Computed values

Calculations on a Si dangling-bond trap with three C back-bonds near the nitridated SiO2/4H-SiC interface on the polar faces (0.7 Å into the 4H-SiC from interface 1, the Si face, (0001), of 4H-SiC against nitrided SiO2, Fermi level at the VBM of 4H-SiC, against H2 molecules) with HSE06 (remark: one site in one model; not checked against measurements) yield a formation energy in charge state +1, referenced to the H-passivated site of 0.05 eV, a formation energy in charge state 0, referenced to the H-passivated site of 1.59 eV and a formation energy in charge state -1, referenced to the H-passivated site of 4.42 eV.
Calculations on the surface step Ni(CH2CHCH2)2* + H* → Ni(CH2CHCH2)* + CH3CHCH2* on the (111) face of nickel with optB88-vdW//rev-vdW-DF2 (remark: this method puts whole depositions too far uphill) yield a reaction energy with each species adsorbed separately of -0.09 eV.
Calculations on the reaction [C5H9O2]* + MoCl5 → Cl* + [C5H9O2]MoCl4 at a full inhibitor layer of pivalic acid (bound by tBuCOOH + OH* → C5H9O2* + H2O; 2.8 per nm²), less one molecule per cell, on amorphous SiO2 film surface with an areal OH density of 4.1/nm² (cell footprint 1.45 nm²) with r2SCAN+rVV10 (remark: not checked against measurements; a higher saddle may lie on the way; an unconfirmed saddle; one patch of a glass that a learned potential made; the slab has a lower form) yield a transition-state energy relative to the separated reactants of 1.29 eV and an activation energy Ea referenced to the adsorbed state of 2.33 eV.
With r2SCAN+rVV10, we obtain for ZrO2 (polar orthorhombic, No. 29) doped with Gd and Nb on 6.25% and 6.25% of the cation sites respectively (σ = 0, single SQS configuration, Zr28Gd2Nb2O64) a density (ρ) of 6.197 g cm⁻³ and an effective polar-mode frequency of 297 cm⁻¹.
With LDA on r2SCAN+rVV10 geometries, we obtain for La in place of Hf paired with a vacancy of O at the 180° domain wall on (010) in polar orthorhombic (Pca21) HfO2 (with the tetragonal pattern reversed and the polar layers in register, which is locally Pbca, charge +1, defect at (0, 0, 0) and (0.25, -0.25, 0.25) of the non-polar parent's cell, 3-fold O site, one defect per 53 Å² of wall) (remark: not checked against measurements; the defect's form is only metastable; uncorrected for its images' field, which can attract the wall) a defect binding energy at the domain wall, where positive values favour binding of 0.065 eV and an absolute difference in defect energy between the two domains of 0.000 eV.
With ωB97M-V//ωB97X-D3(BJ), we obtain for the gas-phase dissociation AcOMe⁺ → CH3CO⁺ + OCH3 (parent molecule: methyl acetate) (remark: not checked against measurements) a dissociation energy at 0 K of 1.06 eV.
With PBEsol + Boltzmann transport with a constant mean free path, we obtain for hexagonal La5Pb3P (space group P63/mcm, No. 193) (after r2SCAN structural relaxation) (remark: the same calculation in r2SCAN missed its lab check; its Fermi surface is small, so slight doping could change this greatly; the mean Hall coefficient's sign depends on the scattering that is assumed) an apparent Hall density at T = 295 K based on the magnitude of the average RH of 0.0805 ×10²² cm⁻³ and a Hall mobility per nm of mean free path at 295 K of 4.93 cm2/V·s.
With PBEsol, we obtain for randomly distributed H interstitials in hexagonal Ru (ruthenium) (space group P63/mmc, No. 194) (defect-to-lattice-site ratio 6.2:100) a D_calc of 12.6 g cm⁻³ and a relative volume difference from the pristine crystal with the same number of sites (uncertain by 0.5 percentage points or more) of 1.0 %.
With r2SCAN, we obtain for an O atom (bonded to 1 In and 3 Zn; to 1 Ga and 3 Zn without the defect; 2.61 Å from the defect) at an O vacancy (charge +2; the missing O was bonded to 1 In, 2 Ga and 1 Zn; nearest metals Zn at 2.0 Å, In at 2.1 Å, Ga at 2.2 Å, Ga at 2.3 Å and In at 3.7 Å) in a-InGaZnO (In:Ga:Zn = 3:1:2) (remark: not checked against measurements; a learned potential made the glass; includes a lasting rearrangement of the glass; without the cell's charged background, about 0.2 eV higher per unit of positive charge; with the core hole its sign may differ) an initial-state contribution to the O 1s binding energy shift from the average over O atoms in the defect-free film of -0.52 eV and an initial-state ΔBE(O 1s) vs. the same atom without the defect of 0.16 eV.
With DD-PBE0 on HSE06 geometries, we obtain for a gallium–arsenic divacancy (V_Ga–V_As) in zinc-blende gallium arsenide (space group F-43m, No. 216) (charge +1, spin 1/2, about Cs symmetry, nucleus: Ga with 4 As at 2.41 to 2.51 Å, 4.6 Å from the atom with the most spin, mean of 2 alike) (remark: sensitive to the k-mesh; rough, as it's sensitive to the k-mesh; the isotropic part lacks core polarization) a ⁶⁹Ga isotropic hyperfine coupling of -13.9 MHz and an anisotropic part (A∥ − a_iso)/2 of the ⁶⁹Ga hyperfine interaction of -0.38 MHz.
With ωB97X-D3(BJ), we obtain for gaseous TiH3(SH) (name: trihydrido(sulfanyl)titanium) a stockholder (Hirshfeld) charge on Ti of 0.48 e, a Hirshfeld partial charge of each terminal H ligand at the Ti center of -0.14 e and a q_Hirshfeld(SH) of -0.07 e.
Calculations on yttrium substituted on the hafnium site at the 180° domain wall on (010) in ferroelectric Pca2_1 Hf0.5Zr0.5O2 (with the tetragonal pattern kept and the polar layers in register, cations ordered in planes that alternate along c, at +1% biaxial strain across the polar axis, charge -1, defect at (0, 0, 0) of the non-polar parent's cell, one defect per 53 Å² of wall, wall moving with oxygen staying in its cation tetrahedron) with PBEsol on r2SCAN+rVV10 geometries (remark: not checked against measurements) yield a clean-wall barrier for an equal wall area of 0.179 eV.
Calculations on gaseous BBr3(thf)⁺ (doublet, cation of: tribromo(tetrahydrofuran)boron) with ωB97X-D3(BJ) yield a highest Hirshfeld spin population among the bromine atoms of 0.51 and a Hirshfeld spin population on the tetrahydrofuran ligand of 0.00.
Calculations on non-polar orthorhombic (Pbcn) HfO2 with Zr on 75% of the cation sites, with the dopants filling adjacent cation planes in turn, normal to the polar phase's a axis (Zr24Hf8O64 periodic cell, no epitaxial constraint, relaxed lattice) with r2SCAN+rVV10 yield a cell volume normalised by the number of cation sites of 36.77 Å³.
Calculations on the reaction [C6H5N]H* + MoO2Br2 → [C6H5N]MoO2Br* + HBr at a full inhibitor layer of aniline (bound by aniline + OH* → C6H6N* + H2O; 4.5 per nm²), less one molecule per cell, on amorphous Al2O3 film surface with an areal OH density of 7.2/nm² (1.11 nm² supercell, gas pressure 10 Pa) with transition-state theory on HSE06-D3(BJ)//r2SCAN+rVV10 (remark: not checked against measurements; one patch of a glass that a learned potential made; the slab has a lower form; with estimated vibrations) yield a log10 of the net rate per site in s⁻¹ at 250 °C, for this reaction in the absence of competing ones of -3.2, a log10 of the net rate per site in s⁻¹ at 400 °C, for this reaction in the absence of competing ones of -2.7 and a log10 of the net rate per site in s⁻¹ at 550 °C, for this reaction in the absence of competing ones of -2.4.
Calculations on an H atom (neighbours In at 1.87 Å (which has 5 O), In at 1.88 Å (5 O); nearest O at 2.47 and 2.47 Å) at interstitial H (charge -1; as H on metal; nearest metals In at 1.9 Å, In at 1.9 Å, Ga at 2.7 Å, Ga at 2.8 Å and Ga at 3.3 Å) in amorphous indium-gallium oxide (1:2 In:Ga) with LAK on r2SCAN geometries (remark: such values missed their lab check, which had only other elements; a learned potential made the glass; usually not the lowest form at this charge) yield a ²H C_Q of 0.070 MHz and an electric field gradient asymmetry parameter of 0.17.
Calculations on Ti in an interstitial position (Ti_i) in zinc-blende boron phosphide (at the chemical-potential limit giving the lowest formation energy, Δμ(Ti) = -2.24 eV (elemental reference)) with r2SCAN with HSE06 band edges (remark: a lower state may be missing; not checked against measurements) yield an E_form at the VBM (q = +2) of 5.19 eV, an E_form at the VBM (q = +1) of 5.61 eV, an E_form at the VBM (q = 0) of 6.96 eV, an E_form at the VBM (q = -1) of 8.71 eV, an E_form at the VBM (q = -2) of 11.28 eV and a formation energy ΔEf with the Fermi level at the center of the bandgap of 6.59 eV.
With LDA, we obtain for Hf-doped SrTiO3 perovskite (1 Hf replacing Ti per 4 f.u.) ((111) film clamped to the lattice of SrRuO3, space group P1, pseudocubic axes a ≤ b ≤ c, single domain at 0 K and fixed strain) (remark: the same calculation in r2SCAN+rVV10 missed its lab check; functionals disagree over twofold along one direction; for one orientation of the dopants; the cell is polar, so this may be a frozen ferroelectric's response; omits the quantum motion that keeps real SrTiO3 non-polar) a smallest eigenvalue of the static dielectric tensor of 69.1, a principal static dielectric constant ε2 (ε1 ≤ ε2 ≤ ε3) of 181 and an ε_static (largest eigenvalue) of 306.
With HSE06 on r2SCAN geometries, we obtain for an O atom (bonded to 1 In, 1 Ga and 2 Zn; 3.73 Å from the defect) at an O vacancy holding two H (charge +2; as one H on metal and a hydroxyl; the missing O was bonded to 2 In and 1 Zn; nearest metals In at 2.1 Å, Zn at 2.1 Å, In at 2.2 Å, Ga at 2.9 Å and Zn at 3.4 Å) in a-InGaZnO4 obtained at a quenching rate of 3 K ps⁻¹ (remark: such values missed their lab check; a learned potential made the glass) a ¹⁷O C_Q of 3.40 MHz.
Calculations on gaseous CoO(CO)3 with PBE0-D3(BJ)//ωB97X-D3(BJ) (remark: the doublet is spin-contaminated, so the true gap may be twice this) yield an energy of the doublet relative to the quartet of 6.0 kJ/mol.
Calculations on an unsupported (111) film with a thickness of 0.62 nm, made of cubic Cu (copper) (space group Fm-3m, No. 225) (3 layers of atoms, upper face decorated with ordered oxygen adatoms (9 nm⁻²), J ∥ [1-21], T = 300 K) with r2SCAN (remark: not checked against measurements; magnetic here, unlike the bulk, perhaps spuriously; functionals differ widely on its moments) yield a ballistic conductance per width G/W at -0.2 eV relative to the Fermi level of 6.03 G₀/nm, a ballistic conductance per width G/W at -0.1 eV relative to the Fermi level of 6.26 G₀/nm, a ballistic conductance per width G/W at +0.1 eV relative to the Fermi level of 5.85 G₀/nm and a ballistic conductance per width G/W at +0.2 eV relative to the Fermi level of 6.36 G₀/nm.
With ωB97M-V//ωB97X-D3(BJ), we obtain for the gas-phase dissociation SeMe(SMe)⁺ → Se(SMe) + CH3⁺ (remark: not checked against measurements) a dissociation energy at 0 K of 4.17 eV.
Calculations on the NiSi(111) slab with one Ga atom substituted at the Ni site 1.7 Å below its Ni/Si-terminated surface (unit cell with b < a < c) with rev-vdW-DF2 (remark: metastable, as the impurity lies lower away from the site) yield a Ga height above the topmost atoms of the clean surface of -1.45 Å, an off-center displacement of Ga of 0.31 Å, a distance from the gallium atom to its nearest silicon neighbor of 2.44 Å, a distance from the gallium atom to its nearest nickel neighbor of 2.51 Å, a Ga Bader charge of 0.14 e and a largest shift in a host atom's position of 0.51 Å.
With r2SCAN, we obtain for an O atom (bonded to 1 In, 1 Ga and 1 Zn; 3.81 Å from the defect) at an O vacancy holding two H (charge 0; as two H on metals; the missing O was bonded to 1 In, 2 Ga and 1 Zn; nearest metals Ga at 1.8 Å, Ga at 2.1 Å, In at 2.1 Å, Zn at 2.6 Å and Zn at 3.6 Å) in a-InGaZnO (In:Ga:Zn = 1:2:1) (remark: not checked against measurements; a learned potential made the glass; with the core hole its sign may differ) an initial-state contribution to the O 1s binding energy shift from the average over O atoms in the defect-free film of -0.31 eV and an initial-state ΔBE(O 1s) vs. the same atom without the defect of 0.14 eV.